Computed values

- reaction Rh(MeCp)(chd)* → Rh(cyclo[C(CH2)CHCHCHCH])(chd)* + H* on Rh(111), chd: 1,3-cyclohexadiene: optB88-vdW//rev-vdW-DF2 (remark: the same calculation in rev-vdW-DF2 missed its lab check) activation barrier from the adsorbed reactant 0.45 eV, energy of the transition state relative to the gas-phase reactant -0.92 eV
- amorphous WO3 with 4.1 OH/nm² (model of the native oxide on W), reaction Hf(MeCp)2Me2 → Hf(MeCp)2Me* + Me* (Hf(MeCp)2Me2 = dimethylbis(methylcyclopentadienyl)hafnium), in-plane cell area 1.46 nm², pressure of the gas 10 Pa: transition-state theory on HSE06-D3(BJ)//r²SCAN+rVV10 (remark: r2SCAN+rVV10 missed its lab check on sticking probabilities; one patch of a glass that a learned potential made; with estimated vibrations) log10 of the rate constant of the reaction from the adsorbed state in s⁻¹ (250 °C) 4.5